DFT results

C2CaGeO6 (space group R-3), at the lattice parameters of CaSnC2O6
functional: DFT (PBEsol)
threshold energy for strong absorption (10 per micrometer): 3.699 eV
R(589 nm): 11.81 %
real part of the complex refractive index at 589 nm: 2.047
k at 589 nm: 0.000
real part of the complex refractive index at 193 nm: 2.126
k at 193 nm: 1.053